DFT results

Q: What does PBEsol+DMFT give for GaCo₃Sc₂Zr₂ (P4mm, tetragonal) (2 + 2 superlattice)?
A: The largest long-lived d-shell local moment in the paramagnetic state is 0.597 Bohr magnetons, the maximum short-time (τ = 0) d-shell moment is 1.509 Bohr magnetons and the QP mass enhancement is 1.700.

Task: estimate the PBEsol result for Zn₂Si (Fm3̄m, cubic).
Answer: enthalpy of formation 0.11 eV per atom